compound  symmetry  system  functional  remark  result
BAs (F-43m) with Sn on 3.12% of the B sites (1.1×10²¹ cm⁻³)  -  periodic array of neutral dopants, at the undoped r2SCAN lattice, no spin-orbit coupling  TASK on r2SCAN geometries  not checked against measurements  free electrons per dopant 1
amorphous Ga₂O₃ (a-Ga₂O₃)  -  O atom (bonded to 3 Ga at 1.83 to 2.02 Å), defect-free, melt-quenched sample 5  r2SCAN with semicore states  such values missed their lab check; a learned potential made the glass  C_Q(¹⁷O) 5.25 MHz
CH2CNHCH adsorbed on Ni(111)  -  -  rev-vdW-DF2  -  adsorbate net charge from Bader charge analysis -0.56 e; ΔWF on adsorption, 0.85 nm² per adsorbate -1.04 eV; wavenumber of the stiffest harmonic adsorbate mode 3310 cm⁻¹
silicon  Fd3̄m, No. 227  thallium replacing silicon at the Shockley partial of 90° character, Burgers vector 1/6⟨112⟩, line along ⟨110⟩, glide plane (111), core structure: glide set, with the single-period reconstruction, one defect per 15.4 Å of line  r2SCAN  -  nearest-neighbour distance of Tl in the bulk, charge state -1 2.53 angstrom; Löwdin charge of Tl in the bulk, charge state -1 -0.22 e
Pt(111) (clean)  -  band of the antisymmetric Ru-O stretch of O bonded to Pt and Ru (one mode per cell) at the reacting site after the step RuO4 → RuO3* + O*, in-plane cell area of 1.1 nm²  rev-vdW-DF2  not checked against measurements; the product may have lower forms  surface-normal component of the infrared intensity per cell 0.0 km/mol
OH-terminated α-cristobalite SiO₂(101) with 4.9 OH nm⁻² as single silanols  -  reaction Y-O-H* + Sn(NMe2)4 → Y-O-Sn(NMe2)3* + HNMe2 (next cycle's ligand exchange; following O-H* + YCp3 → O-Y(C5H5)2* + CpH and then O-Y(C5H5)2* + H2O → O-Y(C5H5)(OH)* + CpH and then O-Y(C5H5)(OH)* + H2O → O-Y(OH)2* + CpH; the grafted Y is bonded to three O and one OH of the surface), in-plane supercell area of 1.63 nm²  r2SCAN+rVV10  a surface group had already gained or lost an atom, unlike in the equation; the starting fragment isn't quite the equation's  highest occupied level of the slab relative to the vacuum level before the reaction -6.87 eV; vacuum-referenced LUMO level of the slab prior to the reaction -1.23 eV; outward dipole moment of the cell at the transition state relative to the unreacted surface 0.24 e Å
aqueous conversion of [Cu(C6H15NO3)(H2O)]²⁺ (trigonal bipyramidal, doublet, ligand bound by 3 alcohol OH and 1 amine N, protonated at coordinated alcohol O ×3) to [Cu(C6H15NO3)(H2O)3]²⁺ (octahedral, doublet, ligand bound by 2 alcohol OH and 1 amine N, protonated at alcohol O and coordinated alcohol O ×2)  -  balanced by liquid water; ligand, in any protonation state: triethanolamine  ωB97M-V/SMD//B3LYP-D4 with no outer waters  not checked against measurements; a structure keeps a stray imaginary mode  standard ΔG at 25 °C 18.8 kJ mol⁻¹
monoclinic hafnium dioxide  P2₁/c, No. 14  Mg-for-Hf substitution, charge state +1, 1 unpaired electron, free-carrier scattering neglected, directionally averaged  PBEsol (partly with r2SCAN force constants) + T-matrix and Boltzmann transport  the same calculation in r2SCAN missed its lab check on dopants that give free carriers; the defect's scattering is probably a little low; leaves out scattering by the defect's spin or reorientation; the host's anharmonic force constants fit less well than usual; rough, as a distortion around the defect is nearly unstable  n_defect for a 10% reduction in κL at room temperature 1.2e+19 cm^-3; n_defect for a 50% reduction in κL at room temperature 1.9e+20 cm^-3
H occupying interstitial sites beneath the TiN(100) surface  -  1.4 H/nm², most stable site at a depth of 2.15–4.3 Å  rev-vdW-DF2  -  wavenumber ν̃ of the lowest of three localised hydrogen vibrations in a static lattice 1227 cm⁻¹; vibrational wavenumber of H in the frozen host (intermediate mode of three) 1341 cm⁻¹; wavenumber ν̃ of the highest of three localised hydrogen vibrations in a static lattice 1365 cm⁻¹
Sb6 cluster adsorbed on monolayer MoTe₂  -  putative global minimum, unreacted with the surface  rev-vdW-DF2  the same calculation in r2SCAN+rVV10 missed its lab check  energy gain per atom on clustering of isolated adatoms (positive if clustering is favourable) 1.96 eV; energy to remove one atom from the cluster as an isolated adatom 2.41 eV; per-atom atomisation energy of the adsorbed cluster into gas-phase atoms, leaving the clean slab 2.53 eV; splitting energy into 4-atom + 2-atom adsorbed clusters 1.21 eV; splitting energy into 3-atom + 3-atom adsorbed clusters 2.33 eV
AlN(101̄0) surface with every top-layer Al capped by one OH and every top-layer N capped by one H  -  reaction O-H* + WF6 → O-WF5* + HF (first ligand exchange), A = 0.93 nm² per surface cell  r2SCAN+rVV10  not checked against measurements  energy of reaction between isolated reactants and isolated products -0.48 eV; energy of the adsorbed products relative to the separated reactants, before desorption -1.26 eV; desorption energy E_des (gaseous product) 0.78 eV
amorphous In-Ga-Zn-O (In:Ga:Zn = 1:3:6)  -  Zn atom (bonded to 4 O at 1.92 to 2.06 Å), defect-free, melt-quenched sample 5  r2SCAN with semicore states  such values missed their lab check; a learned potential made the glass; the sign means little, as η is near 1  ⁶⁷Zn quadrupole coupling constant (C_Q) 14.8 MHz